Compound; Space group; System; Method; Result; measured
Bi2GaO5; C2/c; -; r2SCAN meta-GGA; "density 7.61 g/cm³; energy above competing phases 87 meV/atom; cohesive energy 4.09 eV/atom; states at Fermi level 0.08 per eV per atom"; -
CuZn2AlTe4; I-4; -; r2SCAN meta-GGA; "density 5.43 g/cm³; energy above competing phases 1 meV/atom; cohesive energy 2.93 eV/atom"; -
orthorhombic RbCuTeSe₃; P2₁2₁2₁; -; r2SCAN meta-GGA; "density 4.87 g/cm³; energy above competing phases 15 meV/atom; cohesive energy 2.90 eV/atom"; -
orthorhombic BaMg₄Ag; Pmma; -; r2SCAN meta-GGA; "density 3.41 g/cm³; energy above competing phases 26 meV/atom; cohesive energy 2.08 eV/atom; states at Fermi level 0.66 per eV per atom"; -
YAgOTe; P4/nmm; -; r2SCAN meta-GGA; "density 6.92 g/cm³; energy above competing phases 36 meV/atom; cohesive energy 5.06 eV/atom"; -
AlVO4; C2221; -; r2SCAN+U; "density 1.98 g/cm³; energy above competing phases 40 meV/atom"; -
ZnGaF5; P-1; -; r2SCAN meta-GGA; "density 4.83 g/cm³; energy above competing phases 33 meV/atom; cohesive energy 3.98 eV/atom"; -
rhombohedral PtTe; R3̄m; -; r2SCAN+D4; "density 11.19 g/cm³; energy above competing phases 149 meV/atom; states at Fermi level 0.50 per eV per atom"; -
monoclinic Ca₂TiNbO₆; P2₁/c; -; r2SCAN+rVV10; "density 4.53 g/cm³; energy above competing phases 8 meV/atom; cohesive energy 6.66 eV/atom; states at Fermi level 0.26 per eV per atom"; -
tetragonal BaZnGe₃; I4mm; -; r2SCAN meta-GGA; "density 6.19 g/cm³; energy above competing phases 66 meV/atom; cohesive energy 3.38 eV/atom; states at Fermi level 0.31 per eV per atom"; -
AlSbO4; I41md; -; r2SCAN meta-GGA; "density 5.76 g/cm³; cohesive energy 5.23 eV/atom"; -
rhombohedral Cd₃ZnGe₂Te₄Se₂; R3m; -; r2SCAN+rVV10; "density 5.81 g/cm³; cohesive energy 2.83 eV/atom"; -
cubic NF₃; I4̄3m; -; rev-vdW-DF2; "density 1.61 g/cm³; energy above competing phases 10 meV/atom"; -
CaSi(BO3)2; R-3; -; r2SCAN meta-GGA; "density 3.27 g/cm³; energy above competing phases 68 meV/atom; cohesive energy 6.52 eV/atom"; -
tetragonal Ba₅O₄; I4/mmm; -; optB86b-vdW; "density 5.85 g/cm³; energy above competing phases 51 meV/atom; states at Fermi level 0.40 per eV per atom"; -
tetragonal ZrTl₃; I4/mmm; -; r2SCAN+rVV10; "density 12.24 g/cm³; energy above competing phases 101 meV/atom; cohesive energy 3.26 eV/atom; states at Fermi level 0.394 per eV per atom"; -
monoclinic Li₂Ba₆AgRe₃N₁₂; P2₁/m; -; r2SCAN meta-GGA; "density 6.65 g/cm³; energy above competing phases 6 meV/atom; cohesive energy 4.97 eV/atom"; -
rhombohedral HfTa₂C₂; R3̄m; -; r2SCAN meta-GGA; "density 14.13 g/cm³; energy above competing phases -4 meV/atom; cohesive energy 8.36 eV/atom; states at Fermi level 0.18 per eV per atom"; -
orthorhombic ZnGeAs₂; Pbam; -; r2SCAN+rVV10; "density 5.23 g/cm³; energy above competing phases 72 meV/atom; cohesive energy 3.11 eV/atom; states at Fermi level 0.00 per eV per atom"; ZnGeAs2 (chalcopyrite, I-42d): density 5.32 g/cm³
monoclinic LiMgScWN₄; Pc; -; r2SCAN meta-GGA; "density 5.35 g/cm³; energy above competing phases 32 meV/atom; cohesive energy 5.52 eV/atom"; -
hexagonal ZrN; P6₃/mmc; spin polarization neglected; r2SCAN meta-GGA; "density 7.23 g/cm³; cohesive energy 7.18 eV/atom; states at Fermi level 0.099 per eV per atom"; ZrN (NaCl type, Fm-3m): density 7.349 g/cm³ (X-ray density), cohesive energy 7.52 eV per atom
trigonal CsRb₃Ir₄Ta₄O₂₄; P312; -; r2SCAN meta-GGA; "density 6.10 g/cm³; energy above competing phases 110 meV/atom; cohesive energy 5.46 eV/atom"; -
triclinic Nd₂Zr₃O₉; P1̄; -; r2SCAN meta-GGA; "density 6.38 g/cm³; energy above competing phases 8 meV/atom"; -
monoclinic BeAs₂; C2/c; -; r2SCAN meta-GGA; "density 4.65 g/cm³; energy above competing phases -137 meV/atom; cohesive energy 3.42 eV/atom"; -
monoclinic Ba₈Pd₃Pt₂; C2/m; -; r2SCAN meta-GGA; "density 5.51 g/cm³; energy above competing phases 27 meV/atom; cohesive energy 3.67 eV/atom; states at Fermi level 0.49 per eV per atom"; -
ScOsGe; P-62m; -; GGA-PBEsol; "density 10.79 g/cm³; energy above competing phases -40 meV/atom; states at Fermi level 0.32 per eV per atom"; -
tetragonal ordered Hg₀.₇₅Cd₀.₂₅O; I4̄2m; -; r2SCAN meta-GGA; "density 9.25 g/cm³; energy above competing phases 154 meV/atom; states at Fermi level 0.04 per eV per atom"; -
Na2TlW2Mo2O12; P42/nnm; -; r2SCAN meta-GGA; "density 7.12 g/cm³; energy above competing phases 65 meV/atom; cohesive energy 5.55 eV/atom; states at Fermi level 0.19 per eV per atom"; -
orthorhombic Pd₃AgH₄; Pbam; -; r2SCAN meta-GGA; "density 9.21 g/cm³; cohesive energy 3.13 eV/atom; states at Fermi level 0.133 per eV per atom"; -
tetragonal Li₃MgNiO₂F₃; I4mm; -; r2SCAN meta-GGA; "density 3.73 g/cm³; energy above competing phases 36 meV/atom; cohesive energy 4.64 eV/atom"; -
triclinic Tl₂Pb₂Cu₂GeSiO₈; P1̄; -; r2SCAN+U; "density 6.88 g/cm³; energy above competing phases 47 meV/atom"; -
trigonal Sc₆ZrTe₉; P3̄1m; -; GGA-PBEsol; "density 5.88 g/cm³; energy above competing phases 64 meV/atom; states at Fermi level 0.52 per eV per atom"; -